DFT results

HfZrO₄ (Pc), interstitial hydrogen (Hᵢ), an ordered alloy, in its lowest form at each charge
functional: r2SCAN
remark: not checked against measurements
algebraically smallest eigenvalue of P_ij, the elastic dipole tensor, in the +1 charge state with E_F at the valence-band edge (positive if the crystal expands): -1.9 eV
middle principal elastic dipole moment at charge +1, Fermi level at VBM (sign convention: positive expands the crystal): 3.1 eV
most positive principal value of the elastic dipole tensor for charge state +1, Fermi level pinned at the VBM (positive for an expansive defect): 5.4 eV